Computed values

[optB88-vdW//r2SCAN+rVV10] bare W(110), reaction Hf(NMe2)4 → C8H23HfN4* + H* (by C-H scission; Hf(NMe2)4 = tetrakis(dimethylamido)hafnium) at a full inhibitor layer of (tert-butyl)(dimethylamino)dimethylsilane (bound by SiMe2(tBu)(NMe2) → SiC8H20N* + ½ H2; 2.0 per nm²), 1.48 nm² cell (remark: not checked against measurements; the inhibitors move aside, over an unknown barrier): transition-state energy (relative to the separated reactants) = 1.70 eV, activation barrier (from the adsorbed state) = 2.65 eV, shift of the transition-state energy by the inhibitor (inhibited less uninhibited surface, each at its best site) = 4.62 eV
[optB88-vdW//r2SCAN+rVV10] OH-terminated a-MoO3 (4.1 OH/nm²) as a model for molybdenum native oxide, reaction O-H* + Ru(tmm)(CO)3 → O-Ru(CO)3(tmm·H)* (Ru(tmm)(CO)3 = tricarbonyl(trimethylenemethane)ruthenium) at a full inhibitor layer of butylphosphonic acid (bound by BuPO3H2 + OH* → PC4H10O3* + H2O; 3.4 per nm²), less one molecule per cell,, simulation cell cross-section 1.46 nm² (remark: not checked against measurements; a structure isn't fully relaxed; from a constrained structure, not a true saddle; one patch of a glass that a learned potential made; the reference layer relaxed to a lower form): activation barrier (from the adsorbed state) = 1.59 eV
[transition-state theory on optB88-vdW//r2SCAN+rVV10] amorphous HfO2 with 6.7 OH per nm², HfCl4 adsorbed on a full inhibitor layer of phenylphosphonic acid (bound by PhPO3H2 + OH* → PC6H5O3* + H* + H2O; 3.3 per nm²), 1.19 nm² cell, gas at 10 Pa (remark: not checked against measurements; it binds more strongly between the inhibitors; one patch of a glass that a learned potential made; rates may be too high at low temperature; with estimated vibrations): log10 of the equilibrium fractional coverage by the intact molecule, ignoring reactions (250 °C) = -3.4
[r2SCAN+rVV10] clean TiN(100), inhibitor layer of 1-hexene (bound by BuCHCH2 → C6H11* + ½ H2), inhibitor coverage 0.6 nm⁻² (molecules), 1.78 nm² cell (remark: this layer may not form): fraction of the surface covered by the molecules' van der Waals spheres = 0.22, diameter of the widest opening = 10.6 Å, mean height of the molecules' top atoms above the surface = 4.2 Å
[rev-vdW-DF2//r2SCAN+rVV10] clean Cu(111) surface, reaction [C6H6N]* + CoCp(CO)2 → C5H5* + [C6H6N]Co(CO)2 (CoCp(CO)2 = dicarbonyl(cyclopentadienyl)cobalt) at a full inhibitor layer of aniline (bound by aniline → C6H6N* + ½ H2; 5.4 per nm²), less one molecule per cell,, simulation cell cross-section 1.48 nm² (remark: not checked against measurements): reaction energy (from the separated reactants to the separated products) = 1.67 eV
[transition-state theory on HSE06-D3(BJ)//r2SCAN+rVV10] amorphous SiO2 with 4.1 OH per nm², reaction O-H* + Ru(EtCp)2 → O-Ru(EtCp)* + EtCpH (Ru(EtCp)2 = bis(ethylcyclopentadienyl)ruthenium) at a full inhibitor layer of 2,2,6,6-tetramethyl-3,5-heptanedione (enol) (bound by Hthd + OH* → C11H19O2* + H2O; 1.4 per nm²), 1.45 nm² cell, gas at 10 Pa (remark: not checked against measurements; one patch of a glass that a learned potential made; the reference layer relaxed to a lower form; the slab has a lower form; with estimated vibrations): log10 of the rate constant of desorption of the gaseous product in s⁻¹ (250 °C) = 8.9, log10 of the reaction probability per collision (250 °C) = -33.3
[rev-vdW-DF2//r2SCAN+rVV10] clean Ru(0001) surface, reaction [C4H11O3Si]* + HfCl4 → Cl* + [C4H11O3Si]HfCl3* at a full inhibitor layer of butyltrihydroxysilane (bound by Si(nBu)(OH)3 → SiC4H11O3* + ½ H2; 5.1 per nm²), less one molecule per cell,, simulation cell cross-section 1.57 nm² (remark: not checked against measurements; the reference layer relaxed to a lower form): reaction energy (from the separated reactants to the adsorbed products) = -0.82 eV
[r2SCAN+rVV10] β-Si3N4(0001) with 6.0 OH and 6.0 NH per nm², carrying the product of O-H* + Mo(NtBu)2(NMe2)2 → O-Mo(NtBu)2(NMe2)* + HNMe2, reaction Mo(NtBu)2(NMe2)* + H2 → MoH(NtBu)(NHtBu)(NMe2)*, simulation cell cross-section 1.50 nm² (remark: the precursor's own reaction is doubtful; the slab has a lower form): H-N distance at the transition state (a bond that the reaction forms) = 1.29 Å, Mo-H distance at the transition state (a bond that the reaction forms) = 1.86 Å, H-H distance at the transition state (a bond that the reaction breaks) = 1.12 Å, lower bound on the transition state's imaginary frequency = 1264 cm-1